Simulation summary

According to HSE06 on r2SCAN geometries, an In atom (bonded to 6 O at 2.12 to 2.22 Å) in a-InGaZnO4 obtained at a quenching rate of 270 K ps⁻¹ (defect-free, quenched sample 6) (remark: such values missed their lab check, which had only other elements; a learned potential made the glass) has a C_Q(¹¹⁵In) of -113 MHz.